| crystal | symmetry | case | theory | remark | result |
|---|---|---|---|---|---|
| solid V(C8H11)2 (C8H11 has SMILES CC1(C)C=C[CH-]C=C1) | - | molecular crystal, space group P21/c, 4 formula units per primitive cell | rev-vdW-DF2 | this method missed its lab check on differences between like compounds; this functional's sublimation energies depend on the pseudopotentials | static energy of sublimation ΔE_sub, phonons and molecular vibrations excluded 95.9 kJ/mol; Δ_subH at 298 K (approximated by static Δ_subE − 2RT) 91.0 kJ/mol; cohesive energy of the crystal relative to unrelaxed molecules 97.1 kJ/mol; energy change upon gas-phase geometry optimization of a molecule extracted from the crystal -1.2 kJ/mol |
| aqueous cleavage of the Si-O bond of Si(OH)-O at a corner of the cage Si4O6, whose other corners bear H (a cluster model of SiO2) by water (helped by H3PO4) | - | 3 further explicit waters, etchant at 1 mol/L, associative path | ωB97M-V/C-PCM//B3LYP-D4 | this method missed its lab check; the change with temperature is unreliable | log10 of the Eyring rate constant per bond (s⁻¹) at 80 °C and 1 M etchant 0.9; log10 of the Eyring rate constant per bond (s⁻¹) at 160 °C and 1 M etchant 1.2 |
| germanium (Ge) | - | Ga_Ge–V_Ge center, at the measured lattice, charge -2, spin 1/2, about Cs symmetry, nucleus: Ge with 3 Ge at 2.49 to 2.52 Å, with the most spin, mean of 2 alike | PBEsol on HSE06 geometries | probably depends on the cell's size; sensitive to the k-mesh | net spin within the atom's Voronoi cell 0.114 electrons |
| α-aluminum oxide | R-3c | Cl_O–Y_Al center, charge +1, atom: Al with 5 O at 1.78 to 2.01 Å and 1 Cl at 2.14 Å, 2.1 Å from the defect | DFT-r2SCAN | - | QTAIM atomic charge of Al in the ground state 2.49 e; defect-induced change in the Bader charge on aluminum -0.02 e |
| RhH(PF3)4(a) → RhH(PF3)3(a) + PF3(a) on Rh(111) precovered with 5.7 × 10¹⁴ CO/cm² | - | 1.57 nm² cell | harmonic transition-state theory on r²SCAN+rVV10//rev-vdW-DF2 | the same calculation in rev-vdW-DF2 missed its lab check on clean surfaces' barriers; the slab's lower magnetic state isn't used; may be too fast, as any rise to the separated fragments isn't counted | log₁₀ of the forward rate constant kf (s⁻¹) at 200 °C 11.8; log₁₀ of the forward rate constant kf (s⁻¹) at 300 °C 12.0; log₁₀ of the forward rate constant kf (s⁻¹) at 400 °C 12.1 |
| hydroxylated bixbyite In2O3(111) substrate with 3.4 × 10¹⁴ bridging OH groups/cm² | - | C atom (in C9H21O3Ti; bonded to H, O and 2 C; one of 3 alike) of the adsorbed product of the step O-H* + Ti(OiPr)4 → O-Ti(OiPr)3* + iPrOH, coverage 0.56 per nm² | PBEsol ΔSCF on r²SCAN+rVV10 geometries | not checked against measurements; the product may have lower forms | core-level C 1s binding-energy shift (relative to C bonded to H, O and 2 C in gaseous Ti(OiPr)4) -1.00 eV |
| amorphous-phase As2Se3 | - | reaction As-Se + H2 → As-H + H-Se of one molecule with one As-Se bond, at one 2.44 Å bond picked for a low transition state, with the attacked As bonded to 3 Se, and the leaving Se to 2 As at an angle of 84° to the bond | r²SCAN on r²SCAN+rVV10 geometries | not checked against measurements; a learned potential made the glass | reactant complex energy with respect to the isolated molecule and the empty glass 0.33 eV |
| H2* → 2 H* on Al/Rh-terminated RhAl(110) at 13.8 H nm⁻² precoverage | - | 1.01 nm² cell | r²SCAN+rVV10//rev-vdW-DF2 | not checked against measurements | energy change of the surface reaction, each species adsorbed on its own -0.28 eV |